formula & space group & system & method & remark & result & experimental value \\
\hline
CO2 (carbon dioxide) & #136 & under 0.5 GPa pressure & PBEsol0 & - & calculated band gap 9.0 eV & - \\
Ni7 Si1 & #225 & -2.4% uniaxial deformation along [111] & DFT (r2SCAN) & - & average DOS within approximately ±0.2 eV of the Fermi level 0.919 states/eV per atom; spin polarization near the Fermi level -58.87 %; largest single-site spin moment (m_max) 0.761 μB & - \\
Ag2 Ba1 Si1 & #160 & using the BaCu2Si cell parameters & DFT (r2SCAN) & - & calculated band gap 0.0 eV & - \\
PdPtAuZn & I4/mmm & - & vdW-DF2 & - & enthalpy of formation -0.3 eV atom⁻¹ & - \\
Ni4 W3 & #139 & - & EAM (force field) & doubtful: it relaxed to a cell whose proportions differ from the given one's by over 8% & bulk elastic modulus 190 GPa & - \\
Ge4 Pt1 V2 & #166 & using the PtNi2Ge4 cell parameters & r2SCAN+rVV10 & - & magnetic moment 0.6 μB per atom & - \\
Pd2 Si1 & #139 & - & SCAN & - & calculated band gap 0.0 eV & Pd2 Si1 (P-62m): band gap = 0 eV (a metal, no gap) \\
La2SnBr2 & R-3m & -2% biaxial strain in the (0001) plane & PET-OMat-S+D3(BJ) (machine-learned potential) & - & atomic volume 34 Å³ per atom & - \\
S4 Sn3 Te2 & #164 & - & mBEEF & - & average DOS within approximately ±0.2 eV of the Fermi level 0.260 states/eV per atom & - \\
Ruddlesden-Popper barium orthostannate & - & [110], [001] shear strain component = +3% & hybrid DFT (HSE06) & - & calculated band gap 4.4 eV & - \\
CuTiO3 (copper titanate) & #62 & - & DFT (r2SCAN) & - & magnetic moment 0.2 μB per atom & - \\
Co1 N2 O8 Sr2 & #12 & - & optPBE-vdW & doubtful: it includes the strain energy of another functional's geometry & enthalpy of formation -1.2 eV atom⁻¹ & - \\